Formula  Symmetry  Case  Functional  Remark  Result
AlC2GeMo4  P-6m2, hexagonal  -  r²SCAN  -  bulk modulus 210 GPa
C4H8N2O2Se  P-1, triclinic  -  HSE06+D3  -  computed smallest direct gap 3.514 eV; hole mass (harmonic mean over directions) 3.926 m_e
La3NiN3  P4/mmm  -  MACE-MPA-0 (machine-learned potential)  -  bulk modulus 108 GPa
ordered FrNa0.5Li0.5Se  P-4m2, tetragonal  at the lattice parameters of Fr2NaLiTe2  r²SCAN  -  computed smallest direct gap 1.903 eV
C4H6N2S2Sn  Pmmn, orthorhombic  P = 4 GPa  HSE06+D3  -  longest distance from S to its first shell of neighbours 1.589 Å; change in volume -18.12 %
ordered Zn0.75Cd0.25IrRhAl  P-43m, cubic  -  SevenNet-0 (machine-learned potential)  -  volume 14 Å³ per atom
CsKO4Os  I-4, tetragonal  -  HSE  -  volume 27 Å³ per atom
Sc2Se3 (scandium(III) selenide)  Fddd, orthorhombic  +3% axial strain in the [001] direction  GGA-PBEsol  -  electron effective mass 0.37 electron masses
CSe2 (carbon diselenide)  Pbcn, orthorhombic  -  HSE06+D3  doubtful  electron effective mass 1.25 electron masses
CdI2-type nickel dioxide  -  -  TM  -  hole mass (harmonic mean over directions) 3.521 m_e
CaCoRuGe2  F222  I-4m2 order  rev-vdW-DF2  -  computed band gap 0.0 eV
TaMo2B2  P4/mbm  +2.4% biaxial strain in the (001) plane, other dimensions held  GGA-PBEsol  -  density of states within about 0.2 eV of the Fermi level 0.555 states/eV per atom; energy relative to the unstrained cell 28.94 meV/atom; mean in-plane stress, positive in tension 15.59 GPa
n-butane (C4H10)  -  biaxial ε∥ = -1.2%, (001) plane  rVV10  doubtful: two programs disagree under rVV10  volume 7 Å³ per atom
CoGe2Ir  P2_1, monoclinic  -  MACE-MPA-0 (machine-learned potential)  -  lowest optical phonon at the zone centre (negative if imaginary) 71.85 cm⁻¹
Ga3SSe2  P3m1, trigonal  biaxial ε∥ = -1.5%, (0001) plane  rev-vdW-DF2  -  computed band gap 1.1 eV
N4UW  P4/mmm, tetragonal  biaxial ε∥ = +0.5%, (001) plane  HSE  -  density of states within about 0.2 eV of the Fermi level 0.130 states/eV per atom; energy relative to the unstrained cell 1.256 meV/atom; mean in-plane stress, positive in tension 3.762 GPa
WMo3N4  C2/m  -2% uniaxial strain along [001]  SevenNet-0 (machine-learned potential)  -  volume 10 Å³ per atom
ordered Mg2Zn0.5Hg0.5As2  P3m1, trigonal  -3% axial strain in the [0001] direction  r²SCAN  -  median energy of the optical transitions 3.588 eV; energy relative to the unstrained cell 5.840 meV/atom; uniaxial stress, positive in tension -2.951 GPa
NpPt  Cmcm, orthorhombic  biaxial ε∥ = +1%, (001) plane  GGA-PBEsol  -  volume 21 Å³ per atom
BN2Sc  P-3m1, trigonal  -  HSE  doubtful: it includes the strain energy of another functional's geometry  formation energy -0.8 eV per atom
half-Heusler NiPbTi  -  -  r²SCAN  -  elastic constant C44 56.95 GPa; Poisson's ratio (Hill average) 0.289; longitudinal speed of sound in a polycrystal 4.630 km/s; transverse speed of sound in a polycrystal 2.521 km/s; elastic Debye temperature 319.2 K
AgCs2F6Sc  Fm-3m, cubic  -  GGA-PBEsol  -  computed smallest direct gap 3.761 eV
AgCr4S8Zn  F-43m, cubic  -  r²SCAN  -  magnetic moment 0.8 μB per atom
PtSe6Sn2  P-3m1, trigonal  -  r²SCAN  doubtful: it includes the strain energy of another functional's geometry  formation energy -0.4 eV per atom